Calculated properties

| Compound | Case | Functional | Remark | Log10 of the forward rate constant in s⁻¹ (200 °C) | Log10 of the forward rate constant in s⁻¹ (300 °C) | Log10 of the forward rate constant in s⁻¹ (400 °C) | Log10 of the backward rate constant in s⁻¹ (300 °C, per site at unit coverages) | Log10 of the reaction probability per collision from the gas (300 °C) |
|---|---|---|---|---|---|---|---|---|
| the reaction HCHO* → CH2* + O* on Si-terminated CoSi2(111) precovered with 16.1 Si per nm² | 1.12 nm² cell | harmonic transition-state theory on rev-vdW-DF2 | this method missed its lab check on clean surfaces' barriers | 1.2 | 3.4 | 5.0 | 5.5 | -1.6 |